DFT results

ωB97M-V//r2SCAN+rVV10 gives the reaction O-WCl3(OH)* + H2O → O-WCl2(OH)2* + HCl (co-reactant's ligand exchange; following O-H* + WCl5 → O-WCl4* + HCl and then O-WCl4* + H2O → O-WCl3(OH)* + HCl; the grafted W is bonded to one O and one OH of the surface) on hydroxylated α-cristobalite SiO2(101) with 4.9 single silanols per nm² (1.63 nm² cell) (remark: not checked against measurements) an energy of adsorption before reaction, with negative values for bound states of -1.17 eV, an overall reaction energy, from separated reactants to separated products of 0.24 eV, a best-site reaction energy including product desorption, from separated reactants to separated products (best of the sites found) of 0.14 eV, a reaction energy from separated reactants to adsorbed products, before desorption of -0.15 eV and a product desorption energy of 0.39 eV.